{"compound": "W-Pd compound WPd4", "space_group": "R-3m, rhombohedral", "system": "(0001) surface plane", "method": "r2SCAN+rVV10", "surface energy [J/m²]": 1.73}
{"compound": "Cu2GeTeS2 (1 1 -1)", "space_group": "Cc, monoclinic", "method": "r2SCAN meta-GGA", "surface energy [J/m²]": 0.41}
{"compound": "Y16Zn7PdS32", "space_group": "P-43m", "system": "(111) surface", "method": "r2SCAN meta-GGA", "surface energy [J/m²]": 0.70}
{"compound": "NbW", "space_group": "Cmmm", "system": "(112) surface", "method": "r2SCAN meta-GGA", "surface energy [J/m²]": 3.16}